Computed values

G0W0@ωB97X-D3(BJ)//ωB97X-D3(BJ) run on gaseous Si(NMe2)3(OMe), name: tris(dimethylamino)(methoxy)silane (remark: not checked against measurements) finished: vertical ionization energy from occupied level 17 (counted from the HOMO, degenerate levels as one) = 20.1 eV, vertical ionization energy from occupied level 18 (counted from the HOMO, degenerate levels as one) = 20.9 eV, vertical ionization energy from occupied level 19 (counted from the HOMO, degenerate levels as one) = 22.5 eV, vertical ionization energy from occupied level 20 (counted from the HOMO, degenerate levels as one) = 22.8 eV, vertical ionization energy from occupied level 21 (counted from the HOMO, degenerate levels as one) = 27.5 eV, vertical ionization energy from occupied level 22 (counted from the HOMO, degenerate levels as one) = 30.8 eV